Simulation summary

r²SCAN molecular dynamics predicts that the recoil ejection of Br from the surface of HBr-modified Si(100) (0.8 HBr nm⁻² added to the bare p(2×2) buckled-dimer surface) (one trajectory with 4.988 eV imparted along the outward normal to the topmost atom, Br, held to the surface by 1 Br-Si bond, 1.18 nm² surface cell at 0 K) has a normal kinetic energy of the Br atom at 16.19 fs of 4.16 eV, a normal kinetic energy of the Br atom at 33.79 fs of 3.03 eV, a normal kinetic energy of the Br atom at 53.59 fs of 2.07 eV, a normal kinetic energy of the Br atom at 77.79 fs of 1.33 eV, a normal kinetic energy of the Br atom at 106.39 fs of 0.95 eV and a normal kinetic energy of the Br atom at 141.59 fs of 0.75 eV.